Calculated properties

ωB97X-D3(BJ) run on gaseous FeCl2(CO)3, name: tricarbonyldichloroiron (remark: a ground state's spin is unsure) finished: vibrational zero-point energy = 0.617 eV
transition-state theory with Eckart tunneling on ωB97M-V//ωB97X-D3(BJ) run on gas-phase protolysis Ir(EtCp)(chd) + N2H4 → Ir(NH2NH)(chd) + EtCpH, EtCpH: 1-ethylcyclopentadiene, chd: 1,3-cyclohexadiene (remark: this method missed its lab check on rates) finished: log10 k_HPL at 100 °C (k in cm³/molecule/s) = -37.8, log10 k_HPL at 200 °C (k in cm³/molecule/s) = -32.8, log10 k_HPL at 300 °C (k in cm³/molecule/s) = -29.6, log10 k_HPL at 400 °C (k in cm³/molecule/s) = -27.3
r2SCAN with half a core hole run on amorphous In-Ga-Zn oxide (In:Ga:Zn = 2:1:1), O atom (neighbours In at 2.07 Å (which has 5 O), In at 2.12 Å (6 O), In at 2.15 Å (6 O)), defect-free, quenched sample 1, 1 eV broadening, energy scale calibrated to ZnO's measured peak (remark: not checked against measurements; a learned potential made the glass) finished: peak absorption cross section at the oxygen K edge (1st peak out of 5) = 0.95 Mb, X-ray absorption cross-section σ at the 2nd of 5 O K-edge peaks = 0.70 Mb, O K-edge XANES peak cross-section (peak 3 of 5) = 0.85 Mb, σ_peak (O K-edge, peak 4 of 5) = 0.57 Mb, σ_peak (O K-edge, peak 5 of 5) = 0.53 Mb
r2SCAN+rVV10 run on Hf0.5Zr0.5O2:Gd (Pca2₁, 6.25% cation-site substitution, 1.56% of O sites vacant for charge balance), (111)-oriented film, ε = 0% (biaxial), one Hf15Zr15Gd2O63 special quasirandom structure, monodomain, x1 along the long cell axis, x3 along P referenced to fluorite (remark: not checked against measurements) finished: C44 = 86 GPa, C55 = 81 GPa, C66 = 117 GPa